Calculated properties

DFT (r2SCAN) predicts that N substituting for S in a sheet of TaS2 (12.5% N) has a vertical distance between the top and bottom atoms of 3.086 Å, a mean distance between the dopant and its 3 nearest neighbours of 2.009 Å and a relative change in area per atom of -1.830 %. rev-vdW-DF2 predicts that a neutral Hf vacancy in Hf2CSb (P63/mmc) (32-atom cell, from the pure elements) (remark: doubtful: it includes the strain energy of another functional's geometry) has a defect formation energy of 3.82 eV. DFT (r2SCAN) gives a neutral Te antisite on the Se site (Te(Se)) (site 3 of 3) in monoclinic ordered Mg0.4Cd0.6Se0.6Te0.4 (Cm) (30-atom supercell, referenced to the pure elements) a defect formation energy of 0.53 eV. PET-OMAD-S (machine-learned potential) gives a neutral Si monovacancy (V(Si)) in orthorhombic LuAlSi (Cmcm) (36-atom supercell, referenced to the pure elements) a defect formation energy of 1.34 eV. DFT-PBEsol predicts that In incorporated on the Al sublattice (In(Al)) in tetragonal Sr2Pd4Zn3Al (P-4m2) (on 1 of 4 sublattice sites) has a substitutional energy of 0.33 eV. hybrid DFT (HSE06) predicts that Cu2HgSiS4 (Pmn21) has an E_form of -0.51 eV per atom. r2SCAN+rVV10 predicts that Cr incorporated on the vanadium sublattice (Cr(V)) in dreyerite (BiVO4) (on 1 of 6 sublattice sites) has a net spin magnetisation per cell of 1 μB and a maximum spin magnetic moment on a single atom of 0.916 μB. Experimentally, undoped GeTe (R3m) has an optical gap of 0.8 eV (crystalline, approximate absorption edge, probably Burstein-shifted above the true gap). DD-r2SCANH gives Ti substituting for Ge in α-GeTe (R3m) (1 in 16) a theoretical largest Eg near the Fermi energy of 0.508 eV, a theoretical HOMO-LUMO gap of 0.508 eV, a net spin magnetisation per cell of 2 μB and a maximum spin magnetic moment on a single atom of 1.527 μB. r2SCAN+rVV10 gives MnPdO4 (C2/m) (remark: not the ground state) a net spin moment of 0.50 μB/atom. DFT (r2SCAN) predicts that the monoclinic Fe2Pd8Sb(001) surface (C2/m) (11.8 Å thick film) has a theoretical bandgap energy of 0.00 eV. DFT (r2SCAN) predicts that a nanosheet of ordered GaSe0.5S0.5 has a VBM depth below vacuum of 6.22 eV. r2SCAN+D3(BJ) predicts that the (010) surface of Ti3VC2N2 (C2/m) (7.5 Å film) has a workfunction of 3.58 eV.